DFT results

Calculations on a shorted capacitor of polar (Pca21) HfO2 (001) between Ti-ended TiN(111) electrodes (8 cation planes thick, rock-salt TiN strained to fit the film, abrupt single-domain model, polarization counted from cubic fluorite, with 1/2 O removed and 1/2 N added for each outermost cation at its top interface, polarized toward the top interface) with PBEsol with a finer k-mesh on r²SCAN+rVV10 geometries (remark: not checked against measurements; includes any change in the interface's reconstruction) yield an energy change from the stoichiometric interface (relative to O2 and N2 at 0 K, uncorrected) of 1.63 eV per O replaced.